DFT results

Compound & System & Method & Remark & Result \\
\hline
w-CoO(0001) with a bridging OH density of 5.7 × 10¹⁴ cm⁻² (Co native oxide model) & reaction C5H7O2* + H2O → Hacac + OH* at a full inhibitor layer of acetylacetone (enol) (bound by Hacac + OH* → C5H7O2* + H2O; 2.8 per nm²), 1.40 nm² cell & HSE06-D3(BJ)//r²SCAN+rVV10 & r2SCAN+rVV10 missed its lab check on layers' densities and losses; a higher saddle may lie on the way; a lower path may exist; includes a rearrangement of the surface; the saddle may be that of another motion & activation barrier (from the adsorbed state) 1.61 eV \\
interstitial H in amorphous In-Sn-Zn-O with an In:Sn:Zn atomic ratio of 3:1:2 & 145-atom sample no. 4 & r²SCAN + transition-state theory & a learned potential made the glass; not checked against measurements & ratio of the proton's diffusivity to the deuteron's (at 100 °C) 1.3; ratio of the proton's diffusivity to the deuteron's (at 200 °C) 1.3; ratio of the proton's diffusivity to the deuteron's (at 300 °C) 1.3; ratio of the proton's diffusivity to the deuteron's (at 400 °C) 1.3 \\